Computed values

DFT (r2SCAN) predicts that an O atom (bonded to 1 In, 2 Ga and 1 Zn; 2.70 Å from the defect) at interstitial H (charge -1; as H on metal; nearest metals Zn at 1.7 Å, In at 1.8 Å, Zn at 2.6 Å, Ga at 3.2 Å and Zn at 3.2 Å) in amorphous indium gallium zinc oxide with an atomic ratio of In:Ga:Zn = 1:1:4 (remark: such values missed their lab check; a learned potential made the glass; usually not the lowest form at this charge) has a C_Q(¹⁷O) of 0.92 MHz and a η (EFG) of 0.45. HSE06 on r2SCAN geometries predicts that an O atom (bonded to 3 In and 1 Ga at 2.10 to 2.23 Å) in amorphous In-Ga oxide (In:Ga = 1:2) (defect-free, quenched sample 1) (remark: such values missed their lab check; a learned potential made the glass) has a C_Q(¹⁷O) of -1.80 MHz.